Calculated properties

crystal, symmetry, system, method, remark, result
Ni, "Fm-3m, cubic", "surface step with line direction [010] on the (100) plane, stepped (701) face without reconstruction, monolayer steps, 12.1 Å terrace width, 6-coordinate Ni atom counting bonds up to 2.94 Å", DFT-PBEsol, -, "displacement u⊥ from the bulk lattice site (normal to the vicinal plane, positive outwards) -0.11 angstrom; average relative bond-length change Δd/d_bulk -2.6 %; occupied d-band center relative to the Fermi level -1.59 eV; magnetic moment on the atom 0.78 μ_B"
(11-20)-oriented SiO2 surface, "P3_121, trigonal", "α-quartz structure, 17.2 Å slab, relaxed in the 1×1 cell, a corrugated cut whose sides interlock by 1.41 Å, with O outermost on both sides, on one of the slab's two faces, for the Si atom 0.82 Å below the outermost atom", DFT-r2SCAN, "may depend on the slab's thickness; the slab may have begun to change phase, so it may depend on the thickness; the clean faces are a reconstruction, which may need heat to form", atomic displacement along the outward surface normal from the bulk-truncated position -1.12 angstrom; lateral atomic relaxation from the bulk-truncated position 1.26 angstrom; Bader effective charge Q 3.22 e; nearest Si–O separation 1.645 angstrom
(101)-oriented SnO2 surface, "P4_2/mnm, tetragonal", "rutile-type, top O atom of a 15.9 Å slab with two oxygen-terminated surfaces, cut across a 1.03 Å interlayer gap, geometry optimized in the 1×1 cell", DFT-r2SCAN, -, atomic displacement along the outward surface normal from the bulk-truncated position 0.02 angstrom; lateral atomic relaxation from the bulk-truncated position 0.05 angstrom; Bader effective charge Q -1.20 e; nearest O–Sn separation 1.973 angstrom
TiN, Fm-3m, "open step along [11-2] on the N-ended (111) surface, unreconstructed, one layer high, from the vicinal (243) surface with terraces 8.9 Å wide, lowest-energy edge termination in PBEsol at midway chemical potentials, whose least coordinated atom is N with 3 neighbours, with 1 fewer N atom per period than the crystal and its terraces would have, for the Ti atom with 4 neighbours within 2.53 Å", DFT-PBEsol, -, "displacement u⊥ from the bulk lattice site (normal to the vicinal plane, positive outwards) -0.26 angstrom; average relative bond-length change Δd/d_bulk -7.7 %; occupied d-band center relative to the Fermi level -3.69 eV"
(0001)-oriented Re surface, "P6_3/mmc, hexagonal", "bulk cleaved between atomic layers separated by 2.23 Å, 17.8 Å slab, 1×1 in-plane cell, outermost Re after relaxation", DFT-r2SCAN, "in r2SCAN the structure is unstable, or nearly so, even before it's strained; may depend on the slab's thickness", atomic displacement along the outward surface normal from the bulk-truncated position -0.11 angstrom; lateral atomic relaxation from the bulk-truncated position 0.00 angstrom; Bader effective charge Q -0.08 e; nearest-neighbour Re-Re distance 2.624 angstrom
(111)-oriented Cu3Pt surface, "Pm-3m, cubic", "L12 structure, 17.0 Å slab, relaxed in the 1×1 cell, cut between atomic planes 2.13 Å apart, with Cu and Pt outermost on both sides, for the outermost Cu atom", DFT-r2SCAN, -, atomic displacement along the outward surface normal from the bulk-truncated position -0.02 angstrom; lateral atomic relaxation from the bulk-truncated position 0.03 angstrom; Bader effective charge Q 0.18 e; nearest-neighbour Cu-Cu distance 2.559 angstrom
(10-11)-oriented LiNbO3 surface, "R3c, rhombohedral", "LiNbO3-type structure, 16.9 Å slab relaxed in a 1×1 surface cell, corrugated cut interlocking by 0.60 Å, O-terminated on both faces, on one face, O atom 2.22 Å below the outermost atom", DFT-r2SCAN, "may depend on the slab's thickness; the slab may have begun to change phase, so it may depend on the thickness", atomic displacement along the outward surface normal from the bulk-truncated position 0.03 angstrom; lateral atomic relaxation from the bulk-truncated position 0.23 angstrom; Bader effective charge Q -1.24 e; nearest O–Nb separation 1.947 angstrom
(0001)-oriented Os surface, "P6_3/mmc, hexagonal", "bulk cleaved between atomic layers separated by 2.16 Å, 17.3 Å slab, 1×1 in-plane cell, outermost Os after relaxation", DFT-r2SCAN, -, atomic displacement along the outward surface normal from the bulk-truncated position -0.07 angstrom; lateral atomic relaxation from the bulk-truncated position 0.00 angstrom; Bader effective charge Q -0.08 e; nearest-neighbour Os-Os distance 2.611 angstrom
(10-10)-oriented Pd2Si surface, "P-62m, hexagonal", "Fe2P-type structure, 16.8 Å slab, relaxed in the 1×1 cell, cut between atomic planes 1.49 Å apart, with Pd and Si outermost on one side and Pd on the other, on the side cut with Pd and Si outermost, for the outermost Pd atom", DFT-r2SCAN, "may depend on the slab's thickness; the slab may have begun to change phase, so it may depend on the thickness", atomic displacement along the outward surface normal from the bulk-truncated position 0.04 angstrom; lateral atomic relaxation from the bulk-truncated position 0.21 angstrom; Bader effective charge Q -0.44 e; nearest Pd–Si separation 2.404 angstrom
Sc, P63/mmc, "(01-12) surface, 15.4 Å slab, relaxed in the 1×1 cell, cut between atomic planes 1.29 Å apart, for the outermost Sc atom", DFT-r2SCAN, "a lower, probably false magnetic state was set aside", atomic displacement along the outward surface normal from the bulk-truncated position -0.19 angstrom; lateral atomic relaxation from the bulk-truncated position 0.21 angstrom; nearest-neighbour Sc-Sc distance 3.103 angstrom
(0001)-oriented Zr surface, "P6_3/mmc, hexagonal", "bulk cleaved between atomic layers separated by 2.58 Å, 15.5 Å slab, 1×1 in-plane cell, outermost Zr after relaxation", DFT-r2SCAN, r2SCAN probably overstates the clean faces' magnetism, atomic displacement along the outward surface normal from the bulk-truncated position -0.07 angstrom; lateral atomic relaxation from the bulk-truncated position 0.00 angstrom; nearest-neighbour Zr-Zr distance 3.081 angstrom; magnetic moment on the atom 0.35 μ_B
(100)-oriented Cu3Sn surface, "Pmmn, orthorhombic", "D0a structure, axes b < c < a, 16.4 Å slab, relaxed in the 1×1 cell, cut between atomic planes 1.35 Å apart, with Cu and Sn outermost on one side and Cu on the other, on the side cut with Cu outermost, for the Cu atom 0.02 Å below the outermost atom", DFT-r2SCAN, -, atomic displacement along the outward surface normal from the bulk-truncated position -0.26 angstrom; lateral atomic relaxation from the bulk-truncated position 0.06 angstrom; Bader effective charge Q -0.08 e; nearest-neighbour Cu-Cu distance 2.5 angstrom